Cu3O (copper oxide) (P6322, No. 182) was studied in hybrid DFT (HSE06), where its heat of formation equals -0.12 eV/atom.

Within DFT-PBEsol, AgAsO2 (P21/m) is found to have a volume of 13.7 Å^3/atom.

Within hybrid DFT (HSE06), KSrMg4 intermetallic (F-43m, No. 216) (remark: doubtful: it includes the strain energy of another functional's geometry) is found to have a heat of formation of 0.05 eV/atom.

Within DFT (r2SCAN), Cd2Hg2ZnS5 (cadmium mercury zinc sulfide) (Cm, No. 8) is found to have a volume of 24.3 Å^3/atom.